orthorhombic HgCa2O3 (space group Immm)
functional: TM
calculated energy gap: 0.69 eV

tetragonal La2SrTe2F4 (space group I4/mmm), uniaxial [001] strain of -1%
functional: HSE06
length of lattice vector a: 4.244 Å
cell parameter along the c axis: 21.02 Å
density ρ: 6.110 g/cm3
mean nearest-neighbour (NN) spacing: 2.715 Å
shortest center-to-vertex distance in the La coordination polyhedron: 2.637 Å
longest La–X distance (X = first-shell neighbor): 2.637 Å

monoclinic Ba6Se4S (space group C2/m), (100) biaxial strain, ε = +1%
functional: PBEsol
atomic volume: 38.0 Å³ per atom

rhombohedral HfY2MgO6 (space group R3)
functional: SevenNet-l3i5 (machine-learned potential)
atomic volume: 13.1 Å³ per atom